[PBEsol] tetragonal GaAsS4 (I-4, no. 82): K0 = 20 GPa
[PET-OMat-S (machine-learned potential)] tetragonal Ga4NP2As (I-42m, no. 121): mean atomic volume = 18.7 Å³ per atom
[CHGNet 0.3.0 (machine-learned potential)] rhombohedral HgIn4Sb4S (R3m, no. 160), uniaxially strained by +1% along [1-100]: mean atomic volume = 34.4 Å³ per atom
[HISS] tetragonal BaMgGa3 (I-4m2, no. 119): elastic stiffness coefficient c33 = 86.62 GPa, elastic stiffness coefficient c44 = 49.37 GPa, Poisson's ratio from the Hill-averaged bulk and shear moduli = 0.185, aggregate compressional wave velocity VP = 4.335 km/s, shear sound speed (polycrystalline) = 2.696 km/s, θD from the mean sound velocity = 308.3 K
[HSE06] trigonal NbSn3S8 (P-3m1, no. 164): calculated bandgap = 0.00 eV
[r2SCAN] monoclinic Cs3La3Te5S (Cm, no. 8): formation energy from the elements = -1.82 eV per atom
[r2SCAN] Li3Au3H4F2 (Cm): static dielectric constant = 12.3
[PET-OMat-S (machine-learned potential)] tetragonal ordered GaP0.25As0.5Sb0.25 (I-42m, no. 121): isotropic shear modulus μ (Hill approximation) = 38.43 GPa, E_VRH = 94.47 GPa, elastic stiffness coefficient c11 = 94.96 GPa, elastic stiffness coefficient c12 = 39.04 GPa, elastic stiffness coefficient c13 = 40.68 GPa, elastic stiffness coefficient c33 = 92.69 GPa
[HSE06] cubic LiAg (Fd-3m, no. 227): calculated bandgap = 0.00 eV
[r2SCAN] cubic Sr6ZrO8 (Fm-3m, no. 225): formation energy from the elements = -3.17 eV per atom
[r2SCAN] cubic YZrF6 (Fm-3m, no. 225): lowest q = 0 optical phonon frequency ν_opt (minus sign if imaginary) = 51.17 cm⁻¹
[LDA] orthorhombic Li2CdSiSe2Te2 (Fmm2, no. 42): K0 = 37 GPa